Calculations on a vacancy on the Nb sublattice (V_Nb) in Nb3TaLi4O12 [R3, rhombohedral] (site 3a at 0 0 0.86) with r²SCAN with HSE06 band edges yield a number of singly occupied orbitals in the -1 charge state of 2.

Calculations on the 197Au Mössbauer resonance in AuPt2Mg3Sc3 [P-62m, hexagonal] with DFT (r2SCAN) yield a QS(Au) of 1.45 mm/s, a principal EFG component Vzz at the Au site of 13.7 ×10²¹ V/m² and an electric field gradient asymmetry η at the gold nucleus of 0.00.

Calculations on Ba on Mg's site in double perovskite Ba2MgWO6 [Fm-3m] with r²SCAN with HSE06 band edges yield a trap level Et − Ev (0/1+) of 1.19 eV and a trap depth Ec − Et (0/1+) of 3.13 eV.

Calculations on Ba3Si2As4 [C2/c] with HSE06+SOC yield an undoped thermopower S at 600 K with relaxation time inversely proportional to the DOS of -1091 μV/K.

Calculations on the 193Ir Mössbauer resonance in Ga2PtIrSr [P4/nmm, tetragonal] with DFT (r2SCAN) yield a QS(Ir) of 3.90 mm/s, a principal EFG component Vzz at the Ir site of 25.3 ×10²¹ V/m² and an electric field gradient asymmetry η at the iridium nucleus of 0.00.

With r²SCAN+U, we obtain for CoP2O6 [C2/c, monoclinic] (at 300 K) a κL of 2.2 W m-1 K-1, an isotope-pure lattice thermal conductivity (LTC) of 2.2 W m-1 K-1, a phonon thermal conductivity for a grain size of 100 nm of 1.8 W m-1 K-1, a lattice component of thermal diffusivity of 1.0 mm²/s and a heat-capacity-weighted relative anharmonic linewidth (% of phonon frequency) of 2.1.

Calculations on a film of Cu(111) on rock salt-structured LiCl(001) with r²SCAN+rVV10 yield an interfacial distance of 3.02 angstrom.

Calculations on ZnCs3F6 [C2/m, monoclinic] with DFT (r2SCAN) yield a Curie temp. of 92 K, a mean-field estimate of the ordering temperature of 120 K, a Curie–Weiss θ of 120 K, a magnon energy bandwidth of 129 meV, a magnon stiffness of 833 meV Å² and an exchange stiffness A of 1.6 pJ/m.

With r²SCAN+SOC, we obtain for CuPd14Rh [Amm2, orthorhombic] a magnetic anisotropy energy density of 0.14 MJ/m³ and a magnetocrystalline anisotropy (MCA) of 0.20 meV per magnetic atom.

Calculations on a vacancy on the Sb sublattice (V_Sb) in Ga2Ca5Sb6 [Pbam, orthorhombic] (site 4h at 0.02 0.4 0.5) with DD-RSH-CAM (remark: further charges may be stable) yield a trap level Et − Ev (1−/1+) of 0.13 eV and a trap depth Ec − Et (1−/1+) of 0.21 eV.

With DFT (r2SCAN), we obtain for CeAuIn [P-62m] an electric field gradient asymmetry η at the indium nucleus of 0.03.

Calculations on AlCdCuTe3 [Cm, monoclinic] with GW (G0W0@r²SCAN) yield a calculated Eg^dir of 1.67 eV, a calculated fundamental gap including spin–orbit effects of 1.58 eV and a calculated Eg^dir (with SOC) of 1.58 eV.